First-principles data

| Compound | Space group | Method | Bulk elastic modulus [GPa] |
|---|---|---|---|
| Ru4IrNi2 | P3m1 | SevenNet-0 (machine-learned potential) | 253 |
| Ta2Zr4C5 | C2/m | r2SCAN meta-GGA | 221 |
| Al5Rh4Nb | P4/mmm | DFT (PBEsol) | 196 |
| Nb2Si3C5 | P3m1 | HSE06 hybrid DFT | 213 |
| SnCu2Cl6 | R-3 | vdW-DF-cx | 23 |
| PdPtTe2Se2 | Pc | SevenNet-0 (machine-learned potential) | 78 |
| VCaAs2O8 | C2/m | DFT (PBEsol) | 65 |
| ordered Na0.5Li0.5MnCl3 | R3 | r2SCAN+rVV10 | 35 |